Computed values

formula	space group	system	functional	remark	result
TaNb3N4	Cm	neutral N vacancy (next to 4 Nb and 2 Ta), 24-atom cell, from the pure elements	LDA	doubtful: it includes the strain energy of another functional's geometry	defect formation enthalpy ΔH_f 5.78 eV
ordered ZnSe0.5Te0.5	R3m, no. 160	-	Stillinger-Weber (force field)	-	volume 25.6 Å3/atom